Calculated properties

near-interfacial oxygen vacancy in the SiO2/GaN(1-100) system, interface 1, depth 4.5 Å into a-SiO2, 2 silicon neighbors; TASK (remark: one site in one model; not converged with the cell's size; the same calculation in HSE06 missed its lab check); effective correlation energy U (charge +1): -1.23 eV
dried non-crystalline SiO2 with strained, surface-exposed Si and free OH at an areal density of 1.4 nm⁻², C atom (in C4H8O; bonded to 2 H and 2 C; one of 2 alike) of reacted butanal (inserted into a surface Si-O bond), adsorption density 0.69 nm⁻²; HSE06 ΔSCF on r2SCAN+rVV10 geometries (remark: not checked against measurements; one small patch, and a learned potential made the glass; the surface is metastable, as it has a lower form; other products may be lower); core-level C 1s binding-energy shift (relative to C bonded to 2 H and 2 C in gaseous butanal, a mean over 2 such atoms): -0.71 eV
a-In-Ga-O (cation ratio In:Ga = 1:5), O atom (neighbours Ga at 1.82 Å (which has 4 O), Ga at 1.96 Å (5 O), In at 2.04 Å (5 O)), melt-quench model no. 3, without defects, 1 eV smearing, energy calibration from the experimental ZnO peak position; LAK with a full core hole on r2SCAN geometries (remark: such values missed their lab check; a learned potential made the glass); onset of the O K-edge absorption (where the cross-section reaches 0.25 Mb): 532.07 eV; centroid of the O K-edge absorption (over 528 to 548 eV): 538.91 eV; peak energy of the O K-edge absorption (1st of 2 peaks): 534.8 eV; peak energy of the O K-edge absorption (2nd of 2 peaks): 539.5 eV
monoclinic (P21/c) HfO2 with Sr on 6.25% of the cation sites and compensating vacancies on 3.12% of the O sites, with the dopants filling adjacent cation planes in turn, normal to the polar phase's c axis, stress-free, Hf30Sr2O62 cell; DFT-PBEsol (remark: not checked against measurements); energy relative to the polar Pca21 phase: -48.0 meV per formula unit
SiH2Cl2/CoSi(100) (Co/Si termination, acac precoverage 2.6 × 10¹⁴ cm⁻²), 1.56 nm² cell, acac: acetylacetonate; RPBE//rev-vdW-DF2 (remark: the same calculation in rev-vdW-DF2 missed its lab check on clean surfaces; it may split as it lands); adsorption energy (negative if bound): 0.16 eV
NiAl (space group Pm-3m), Ca migration by the vacancy mechanism, starting from Ca on Ni's site and a vacancy of Ni, whose lowest pair has Ca moved to Al's site; DFT-r2SCAN (remark: not checked against measurements; an upper bound; activation energies built on it missed their lab check); migration barrier (in all three dimensions): 2.88 eV; top of the highest hop in which the guest moves (above the lowest guest-vacancy pair): 0.74 eV
an N dangling bond (backed by two Si) with added H near the interface of Si3N4 on the polar faces of Al0.25Ga0.75N, 2.6 Å into the amorphous Si3N4 from interface 2, the N face, (000-1), of Al0.25Ga0.75N against Si3N4; DFT-HSE06 (remark: one site in one model; a lower structure may be missing; not checked against measurements); binding energy (positive if bound) relative to a free H atom (Fermi level at mid-gap of Al0.25Ga0.75N): 3.90 eV; binding energy (positive if bound) relative to a free H atom (Fermi level at the CBM of Al0.25Ga0.75N): 2.64 eV
gaseous Te(vinyl), name: vinyltellurium; binary-encounter-Bethe (BEB) theory on G0W0 levels//ωB97X-D3(BJ) (remark: not checked against measurements); total electron-impact ionization cross section at 10 eV: 0.778 Å²; total electron-impact ionization cross section at 12 eV: 1.84 Å²; total electron-impact ionization cross section at 15 eV: 3.58 Å²; total electron-impact ionization cross section at 20 eV: 6.04 Å²; total electron-impact ionization cross section at 30 eV: 9.13 Å²; total electron-impact ionization cross section at 50 eV: 11.0 Å²
NbF5* on NbSi2(10-12) (Si-terminated) with 13.7 F per nm² pre-adsorbed, 1.53 nm² of surface per periodic cell; RPBE//rev-vdW-DF2 (remark: the same calculation in rev-vdW-DF2 missed its lab check on clean surfaces; the surface itself rearranges; an adsorbed state may be short-lived; it may split as it lands; may include a further rebuilding of the surface); adsorption energy (negative if bound): 0.18 eV
alpha-Al2O3 (space group R-3c), Mg on Al's site next to N on O's site, charge 0, spin 1, about C1 symmetry, nucleus: Al with 5 O at 1.84 to 1.97 Å and 1 N at 1.91 Å, 1.91 Å from the atom with the most spin; DFT-HSE06 (remark: the isotropic part lacks core polarization); isotropic ²⁷Al hyperfine coupling a: -20.0 MHz; axial ²⁷Al hyperfine coupling b (A∥ = a + 2b): 1.39 MHz
a-In-Zn-O (cation ratio In:Zn = 5:1), O atom (bonded to 3 In; 2.98 Å from the defect) at an O vacancy (charge +2; the missing O was bonded to 3 In and 1 Zn; nearest metals Zn at 2.1 Å, In at 2.4 Å, In at 2.5 Å, In at 2.6 Å and In at 3.1 Å); DFT-r2SCAN (remark: not checked against measurements; a learned potential made the glass; without the cell's charged background, about 0.2 eV higher per unit of positive charge; with the core hole its sign may differ); initial-state O 1s binding-energy shift (relative to its element's mean in the defect-free film): -0.21 eV; initial-state O 1s binding-energy shift (relative to the same atom without the defect): 0.32 eV
Int-1 of aqueous Sn–O bond breaking in the SnO model cluster Sn(OH)–OSnOH by H2O2 (no O–O cleavage), 3 further explicit waters, etchant at 1 mol/L, a path on which the metal first binds the new group; at this point: with the bond whole and a new group other than water on the metal; B3LYP-D4/C-PCM; Sn-O distance (bond to the leaving group): 2.220 Å
amorphous 1:3:6 indium-gallium-zinc oxide, Ga atom (with a share of the trapped electrons; neighbours O at 1.89, 1.90 and 2.04 Å; nearest metal Zn at 2.61 Å; 1.52 Å from the defect) at an O vacancy (charge 0; the missing O was bonded to 2 Ga and 2 Zn; nearest metals Ga at 1.5 Å, Zn at 1.6 Å, Zn at 2.3 Å, Ga at 2.7 Å and Ga at 3.5 Å); DFT-r2SCAN (remark: a learned potential made the glass); gain of s electrons in the atom's sphere (relative to the same atom without the defect): 0.12
gas-phase dissociation AlMe2(OSiMe3) → AlMe(OSiMe3) + CH3; CCSD(T)//ωB97X-D3(BJ) (remark: not checked against measurements); bond dissociation energy at 0 K: 3.54 eV
amorphous In-Ga-Zn oxide (In:Ga:Zn = 2:1:2), In atom (bonded to 5 O; to 6 O without the defect; 2.66 Å from the defect) at an O vacancy (charge 0; the missing O was bonded to 2 In, 1 Ga and 1 Zn; nearest metals Zn at 1.5 Å, Ga at 1.6 Å, In at 2.7 Å, In at 2.7 Å and Zn at 3.2 Å); DFT-r2SCAN (remark: not checked against measurements; a learned potential made the glass; with the core hole its sign may differ); initial-state In 1s binding-energy shift (relative to its element's mean in the defect-free film): 0.08 eV; initial-state In 1s binding-energy shift (relative to the same atom without the defect): 0.02 eV
bare hexagonal La2O3(0001) surface, surface O atom (bonded to 3 La, and to Hf of the adsorbate; 0.4 Å above the adsorbate-free surface's top heavy atom) beside intact adsorbed HfCl4, adsorption density 0.83 nm⁻²; r2SCAN on r2SCAN+rVV10 geometries (remark: a little less sure, as it converged slowly); Bader charge of O (with the core hole, counting its charge): -0.79 e
HfO2 (space group Pca2_1), tungsten on the hafnium site (W_Hf), overall spin moment 0 μB when the defect charge is +2, 1 μB when it is +1; HISS (remark: such barriers missed their lab check, and real ones can be far lower); Marcus capture barrier (electron capture at charge +2): 1.54 eV; classical capture barrier from the configuration-coordinate curves (hole capture at charge +1): 1.46 eV; Marcus capture barrier (hole capture at charge +1): 1.22 eV
stack of N-terminated rock-salt TaN(111) (bottom) and fcc Rh(111) (top), layers listed bottom to top, 3:4 commensurate supercell, up to 0.1% strain, close-packed directions misaligned by 30° between successive crystals; LAK + Landauer transport (remark: the same calculation in r2SCAN missed its lab check on sharp joins of pure metals; an idealized interface; a layer is distorted or partly rebuilt); specific resistance: 14.1 fΩ m²; mean electron reflection probability (incident from the lower TaN): 95.9 %; mean electron reflection probability (incident from the upper Rh): 96.9 %; Landauer conductance per area: 0.06823 ×10¹⁵ S/m²
bixbyite In2O3 (space group Ia-3), nitrogen–gallium complex (N_O–Ga_In), charge 0, spin 1/2, on the In site with 6 O at a mean 2.19 Å, about C1 symmetry, nucleus: In with 5 O at 2.15 to 2.23 Å and 1 N at 2.18 Å, 2.18 Å from the atom with the most spin; r2SCAN on HSE06 geometries (remark: the isotropic part lacks core polarization); isotropic ¹¹⁵In hyperfine coupling a: -188 MHz; axial ¹¹⁵In hyperfine coupling b (A∥ = a + 2b): -2.56 MHz
amorphous In-Ga oxide (In:Ga = 3:1), O atom (neighbours Ga at 1.96 Å (which has 5 O), In at 2.22 Å (4 O), In at 2.25 Å (6 O), In at 2.27 Å (5 O); 2.55 Å from the defect) at an O vacancy holding one H (charge -1; as H on metal; the missing O was bonded to 3 In and 1 Ga; nearest metals In at 2.1 Å, In at 2.2 Å, Ga at 2.5 Å, In at 2.7 Å and In at 3.6 Å); HSE06 on r2SCAN geometries (remark: such values missed their lab check; a learned potential made the glass; it may ionize in a larger cell; metals trap two of the electrons, and in HSE06 such forms are almost never as stable as charge +1); quadrupole coupling C_Q of ¹⁷O: -1.64 MHz; field-gradient asymmetry η: 0.57
hydrogen interstitial (H_i) in amorphous In-Sn oxide with In:Sn = 9:1, simulation cell of 153 atoms, sample ID 1; r2SCAN + transition-state theory (remark: a learned potential made the glass; the activation energy is too high, to judge by measurements on In-Ga-Zn oxides); activation energy of the defect's diffusivity (charge +1, 100 to 400 °C): 1.16 eV; log10 of the diffusivity's Arrhenius prefactor in cm²/s (charge +1, 100 to 400 °C): -2.2
Cu3Al (space group Pmmn), freestanding 1.34 nm (001) film, 12-layer slab, symmetric Al/Cu termination with the cut plane 0.77 Å above the nearest Cu layer beneath it, a shorter than b, T = 300 K, transport along [100]; PBEsol on rescaled r2SCAN geometries (remark: not checked against measurements); ballistic conductance per width: 15.1 G₀/nm; ballistic conductance per cross-sectional area: 0.875 ×10¹⁵ S/m²; ratio to the bulk's ballistic conductance per area: 0.829; ratio to the bulk's conductivity (at the same constant relaxation time): 0.798
am-Ga2O3, O atom (bonded to 3 Ga; 3.51 Å from the defect) at an O vacancy holding one H (charge +1; as H on metal; the missing O was bonded to 3 Ga; nearest metals Ga at 2.0 Å, Ga at 2.0 Å, Ga at 2.2 Å, Ga at 3.1 Å and Ga at 3.3 Å); DFT-r2SCAN (remark: not checked against measurements; a learned potential made the glass; without the cell's charged background, about 0.2 eV higher per unit of positive charge; with the core hole its sign may differ); initial-state O 1s binding-energy shift (relative to its element's mean in the defect-free film): 0.62 eV; initial-state O 1s binding-energy shift (relative to the same atom without the defect): 0.40 eV
P42/nmc tetragonal HfO2, Ca on 6.25% of cation sites, compensating O vacancies on 3.12% of O sites, epitaxially strained to the (111) plane of the polar phase at +2% biaxial strain, in its own lowest-energy orientation, single Hf30Ca2O62 SQS; DFT-r2SCAN (remark: the same calculation in r2SCAN+rVV10 missed its lab check; the tetragonal cell is distorted, and is tetragonal only on average); energy relative to the polar Pca21 film: -13.7 meV per formula unit
2H-AlN, zirconium–hafnium complex (Zr_Al–Hf_Al), charge 0, spin 1, about Cs symmetry, nucleus: Hf with 5 N at 2.05 to 2.88 Å, part of the defect, 2.84 Å from the atom with the most spin; DD-PBE0 on HSE06 geometries (remark: hardly checked against measurements for such a metal; the ground state is unsure; the orbital term is left out, and may be large; the isotropic part lacks core polarization); isotropic ¹⁷⁷Hf hyperfine coupling a: 15.7 MHz; axial ¹⁷⁷Hf hyperfine coupling b (A∥ = a + 2b): -5.74 MHz
NH2/NH-terminated a-Si3N4 (4.3 NH2 nm⁻², 4.3 NH nm⁻²), etch step (*N)Si(OH)3 + H2O(g) → *NH + Si(OH)4(g) (H2O breaking the last Si-N back bond, with a neighbouring group of the surface as the proton's relay; once the site has reacted with 2 H2O), Si site, reactant r(Si-O) = 1.62, 1.64, 1.64 Å and r(Si-N) = 1.75 Å, rupture of the 1.75 Å bond, A_cell = 1.16 nm²; transition-state theory on r2SCAN+rVV10 (remark: this method missed its lab check on barriers; its edge-sharing tetrahedra may be unusually reactive; one patch of a glass that a learned potential made; one site of one small amorphous model; the surface is metastable, as it has a lower form); log10 of the rate of crossing the barrier in s⁻¹ (from the gas at 1 Torr, per free site, 25 °C): -9.3; log10 of the rate of crossing the barrier in s⁻¹ (from the gas at 1 Torr, per free site, 250 °C): -3.9; log10 of the rate of crossing the barrier in s⁻¹ (from the gas at 1 Torr, per free site, 600 °C): -0.9; log10 of the rate constant of crossing the barrier in s⁻¹ (from the adsorbed state, 25 °C): -7.9; log10 of the rate constant of crossing the barrier in s⁻¹ (from the adsorbed state, 250 °C): 1.2; log10 of the rate constant of crossing the barrier in s⁻¹ (from the adsorbed state, 600 °C): 6.1
cubic BN, magnesium–magnesium complex (Mg_B–Mg_B), charge 0, spin 1, about C2v symmetry, nucleus: N with 3 B at 1.51 to 1.53 Å and 1 Mg at 1.84 Å, 2.75 Å from the atom with the most spin, mean of 2 alike; DFT-HSE06 (remark: probably depends on the cell's size); net p spin on the atom (in its PAW sphere): 0.099 electrons
1st TS for Si-O cleavage with HF2⁻(aq) as the etching species and the Si(OSiH3)F2-OSiH3 cluster standing in for SiO2, no further explicit waters, etchant at 1 mol/L, associative path; at this point: Si-F forms; B3LYP-D4/C-PCM; Si-O distance (bond to the leaving group): 1.608 Å; magnitude of the imaginary frequency: 95 cm-1; Si-F distance (forming bond): 2.418 Å; angle between the forming bond and the bond to the leaving group: 79 degrees
gaseous SbMe2(NEt2), name: (diethylamido)dimethylantimony; B2GP-PLYP-D3(BJ)//ωB97X-D3(BJ) (remark: not checked against measurements); vertical ionization energy: 7.58 eV; adiabatic ionization energy: 7.08 eV
a bilayer of GaSe-type GaInS2 (S-Ga-In-S from the bottom) on GaSe in AbbA AccA stacking, sites lettered from the bottom, anions in capitals, strained to a common lattice; optB86b-vdW (remark: not checked against measurements); electrostatic potential step (vacuum above minus below): -310.3 mV
Si32P4O74 supercell representing PSG with Si/P = 8, reaction Si-O + H2S → Si-SH + H-O of one molecule with one Si-O bond, one scissile bond of 1.62 Å selected for a low-lying transition state, with 4 O around the target Si and 2 Si around the leaving O, whose other bond is at 132° to it; r2SCAN+rVV10 (remark: barely checked against measurements; the glass is a bond-switching model; probably about 0.2 eV too low, to judge by coupled cluster on molecules); transition-state energy (relative to the free gas and the empty glass): 1.15 eV; activation barrier (from the molecule's lowest state beside the bond): 1.38 eV
hydrogenated amorphous silicon, with 10% H (modelled as H12Si108), reaction Si-Si + HBr → Si-Br + H-Si of one molecule with one Si-Si bond, mean over 3 typical bonds; r2SCAN+rVV10 (remark: this method missed its lab check on reaction energies; a learned potential made the glass; some cells of the glass have a lower form; many such bonds gave no path; at some sites the attacked bond doesn't fully break); reaction energy (from the free gas and the empty glass, negative if favourable): 1.65 eV